When monoclinic InN₃O₂P₂(010) (Cm) is calculated with DFT-r2SCAN, the specific surface energy is 1.95 J m-2.
We ran r2SCAN+rVV10 on triclinic Br₄Sb₂Se(100) (P1) and found that its specific surface energy is 0.14 J m-2.